wurtzite-structure AlN with 16.7% of its cation sites occupied by Y, (0001) film at +2% biaxial strain, one quasi-random Al40Y8N48 cell, single domain | r2SCAN+rVV10 (remark: not checked against measurements) | elastic constant C11 295 GPa | elastic constant C12 120 GPa | elastic constant C13 111 GPa | elastic constant C33 258 GPa | elastic constant C44 106 GPa